Calculations on Si2Se (Cmcm) with r2SCAN+rVV10 yield a mean Si Bader volume of 17.1 Å³ and a mean Se Bader volume of 34.3 Å³. With r²SCAN, we obtain for B12H12Lu (C2/c, no. 15) a mean Lu Bader volume of 18.6 Å³, a mean B Bader volume of 6.7 Å³ and a mean H Bader volume of 10.6 Å³. With r2SCAN+rVV10, we obtain for Br2Cs2I2Mg (I4/mmm, no. 139) a mean Cs Bader volume of 40.9 Å³, a mean Mg Bader volume of 6.2 Å³, a mean I Bader volume of 46.9 Å³ and a mean Br Bader volume of 46.2 Å³. With r²SCAN, we obtain for B4MnV (P6/mmm, no. 191) a mean V Bader volume of 8.0 Å³, a mean Mn Bader volume of 8.4 Å³ and a mean B Bader volume of 7.6 Å³. Calculations on Ca2CuSi3Zn4 (P-4m2, no. 115) with r²SCAN yield a mean Ca Bader volume of 13.6 Å³, a mean Cu Bader volume of 16.4 Å³, a mean Zn Bader volume of 16.1 Å³ and a mean Si Bader volume of 22.0 Å³. Calculations on Al2B2Fe5Si (Pm, no. 6) with r²SCAN yield a mean Fe Bader volume of 12.3 Å³, a mean Al Bader volume of 5.3 Å³, a mean Si Bader volume of 11.3 Å³ and a mean B Bader volume of 8.9 Å³. Calculations on CuPtSbO6 (C2/c) with r2SCAN+U yield a mean Cu Bader volume of 9.7 Å³, a mean Pt Bader volume of 12.0 Å³, a mean Sb Bader volume of 9.2 Å³ and a mean O Bader volume of 11.8 Å³. Calculations on MgTi4Se8 (R-3m) with r²SCAN yield a mean Mg Bader volume of 6.1 Å³, a mean Ti Bader volume of 9.9 Å³ and a mean Se Bader volume of 30.7 Å³.